DFT results

* gas-phase CO⁺ formation via e⁻ + RhI(CO)<sub>2</sub> → RhI(CO) + CO⁺ + 2e⁻: r2SCAN-D4//ωB97X-D3(BJ) (remark: not checked against measurements; a ground state's spin is unsure) thermodynamic threshold energy at 0 K 16.12 eV
* complex of one oxygen vacancy and 2 fluorine atoms near the a-Al<sub>2</sub>O<sub>3</sub>/a-InGaZnO<sub>4</sub> interface, in the amorphous Al<sub>2</sub>O<sub>3</sub>, 5.1 Å away from interface 2: HSE06 (remark: one site in one model; includes a wider rearrangement of the stack; a lower structure may be missing; not checked against measurements) energy change on passivation, atoms exchanged with F<sub>2</sub> molecules, Fermi level at midgap of amorphous InGaZnO<sub>4</sub> (negative if exothermic) -3.88 eV, ΔE<sub>rxn</sub> for passivation from 2 HF releasing H<sub>2</sub> (exothermic negative), at mid-gap E<sub>F</sub> of amorphous InGaZnO<sub>4</sub> 1.93 eV